Simulation summary

| formula | case | theory | remark | distance from the attacked La to the leaving O [Å] | distance from the attacked La to the molecule's attacking H [Å] | distance from the molecule's attacking H to the transferred H [Å] | distance from the leaving O to the transferred H [Å] |
|---|---|---|---|---|---|---|---|
| non-crystalline La2O3 | reaction La-O + H2 → La-H + H-O of one molecule with one La-O bond, single representative site, originally r(La–O) = 2.41 Å, 7 O on the target La, 3 La on the leaving O, angles to the bond 104°/122°, molecule alongside prior to reaction | r²SCAN+rVV10 | a learned potential made the glass; other bonds change too | 2.41 | 2.60 | 0.77 | 2.63 |